First-principles data

Crystal & Space group & Theory & Remark & Magnetic moment [Bohr magnetons per atom] \\
\hline
Ti3Nb7Ge6 & P-62m & r²SCAN & the magnetic order is undecided & 0.14 \\
BaZr2SeS3 & I4/mmm & r2SCAN+rVV10 & - & 0.00 \\
HfPtPb & Cmcm, no. 63 & r2SCAN+rVV10 & - & 0.00 \\
OsAl & P4/nmm, no. 129 & GGA-PBE & - & 0.00 \\